Simulation summary

1. NbAu2 (space group P6/mmm): r²SCAN density of states within about 0.2 eV of the Fermi energy 0.287 states/eV per atom, Fermi-surface average of vF 6.587 10⁵ m/s
2. Zn₆Au₂CuNb₃ (space group Cmmm, no. 65): r²SCAN a-axis length 4.013 angstrom, lattice constant b 12.06 angstrom, unit-cell parameter c 7.578 angstrom, density 10.22 g/cm³, average nearest-neighbor distance 2.696 angstrom, minimum first-shell distance around Cu 2.668 angstrom
3. Al₄InP₃As₂ (space group Imm2, no. 44), (001) in-plane biaxial strain of -1.2%: rSCAN calculated E_gap 1.73 eV
4. TaRb₂SBr₅ (space group I4mm, no. 107): HSE06 average volume per atom 34.1 Å³/atom
5. LaMgNS (space group P4/mmm, no. 123): r²SCAN conduction-band effective mass 0.33 mₑ
6. Mg2SSe (space group R-3m), -3% biaxial strain in the (0001) plane, other dimensions held: HSE06 calculated E_gap 2.83 eV
7. InZnCuBa (space group R3m, no. 160): r²SCAN+rVV10 (remark: doubtful: it includes the strain energy of another functional's geometry) ΔHf -0.23 eV per atom
8. InAgZn (space group P4/nmm, no. 129): r²SCAN+SOC calculated E_gap 0.00 eV
9. Nb6PtAl (space group Pm-3): PBEsol+DMFT largest lasting magnetic moment of any d shell in the paramagnetic regime 0.174 Bohr magnetons, highest instantaneous on-site magnetic moment of the d electrons 1.744 Bohr magnetons, quasiparticle mass renormalisation 1.141
10. AlIn₂As₂P (space group Cm, no. 8): PBEsol conduction-band effective mass 0.05 mₑ
11. ZrSeTe (space group C2/m, no. 12), -1.6% uniaxial strain parallel to [100]: BEEF-vdW density of states within about 0.2 eV of the Fermi energy 0.132 states/eV per atom
12. CaAuCuSi2 (space group I-4m2), on the lattice of CaNiCuSi2: PBEsol intrinsic resistivity at 300 K 8.2 μΩ·cm
13. ordered Mo₀.₇₅W₀.₂₅O₃ (space group Cm, no. 8), (001) in-plane biaxial strain of -1.2%: vdW-DF3-opt2 calculated E_gap 0.97 eV
14. Hf2Ta3N4 (space group P-3m1), on the lattice of Hf2Zr3N4: HSE06 calculated E_gap 0.00 eV
15. Zn4SSe3 (space group Cm): HSE06 calculated E_gap 2.50 eV
16. Li2HgSnSeTe3 (space group Cm), +2.4% uniaxial strain along [010]: LDA calculated E_gap 0.32 eV